Simulation summary

Ag2Al2SeS3 (C2) by HSE06 (remark: without LO-TO splitting) => highest phonon wavenumber at q = 0 (without LO–TO splitting) 437 cm^-1
trigonal ZnHg2 (P-3m1) by HSE06 => theoretical electronic band gap 0.00 eV
rhombohedral CuRb5Sb2 (R-3m) by r2SCAN => theoretical density 3.810 g/cm3, nearest-neighbor distance averaged over all atoms 3.253 Å, unit-cell parameter a 6.199 Å, c-axis length 28.85 Å, average distance from the Rb site to the atoms in its nearest-neighbour shell 3.958 Å
TiRuCu (I4mm) by HSE06 (remark: doubtful: it includes the strain energy of another functional's geometry) => E_form -0.33 eV/atom
rhombohedral Al5N3P2 (R-3m) by PET-OMAD-S (machine-learned potential) => lowest Γ-point phonon frequency excluding acoustic modes (imaginary reported as negative) 127.9 cm^-1
CaInVF6 (P312) by PBEsol (remark: without LO-TO splitting) => highest phonon wavenumber at q = 0 (without LO–TO splitting) 488 cm^-1
tetragonal AgSrSi3 (I4mm) by PBEsol => theoretical density 4.835 g/cm3, nearest-neighbor distance averaged over all atoms 2.661 Å, unit-cell parameter a 4.358 Å, c-axis length 10.12 Å, average distance from the Ag site to its 5 nearest neighbors 2.538 Å
monoclinic Mg4Se3Te (Cm) by PBEsol+D3 => atomic volume 27.6 Å³/atom
monoclinic SnZnKRb (P21/m), +3.6% biaxial strain in the (001) plane by r2SCAN (remark: without LO-TO splitting) => highest phonon wavenumber at q = 0 (without LO–TO splitting) 235 cm^-1
cubic Ru2TaZr (Fm-3m) by TM => atomic volume 16.3 Å³/atom
orthorhombic Mg4SSe2Te (Pmm2) by LDA => lowest Γ-point phonon frequency excluding acoustic modes (imaginary reported as negative) 46.96 cm^-1, relative permittivity ε_r (electronic contribution, averaged over directions) 4.922, orientationally averaged refractive index in the long-wavelength limit 2.219
trigonal Ga2In2S3Se (P3m1), at 1.5 GPa by PET-MAD-S 1.6+D3(BJ) (machine-learned potential) => atomic volume 23.6 Å³/atom